Computed values

crystal; space group; functional; remark; result; expt.
B2 FeRh; Pm-3m, #221; DFT (r2SCAN); -; magnetic moment 2.21 Bohr magnetons per atom; "saturation moment per atom 1.85 μB (CsCl-type, polycrystal, 52.0 at.% Rh; high-temperature ferromagnetic phase, extrapolated to 0 K, magnetization)"
MgInSiN3; C222_1, #20; DFT (r2SCAN); -; "E_hull (compound itself excluded from the hull) 77 meV per atom; cohesive energy 4.73 eV/atom"; -
SiCN2; Pmn2_1, #31; DFT (r2SCAN); -; V/N 8.9 A^3/atom; -
Ti2CuSn; Cmcm; DFT (r2SCAN); -; V/N 16.7 A^3/atom; -
Ga5Ge2; Pbca, #61; DFT (r2SCAN); -; ΔE_f 0.02 eV/atom; -
Lu2HgSiO6; P-1, #2; r²SCAN+rVV10; -; "D_calc 8.73 g/cm3; E_hull (compound itself excluded from the hull) 22 meV per atom; cohesive energy 6.19 eV/atom"; -
CoGa2VTe6; P3m1, #156; r²SCAN+rVV10; the magnetic order is undecided; magnetic moment 0.10 Bohr magnetons per atom; -
Au2HfS3; C2/m; r²SCAN+rVV10; -; magnetic moment 0.00 Bohr magnetons per atom; -